Simulation summary

With MEAM (force field), we obtain for Fe2CoNi (Imm2, orthorhombic) (remark: without LO-TO splitting) a highest Γ-point phonon frequency of 305 1/cm.
Calculations on TaMoN2 (P-3m1) with SevenNet-l3i5 (machine-learned potential) (remark: without LO-TO splitting) yield a highest Γ-point phonon frequency of 369 1/cm.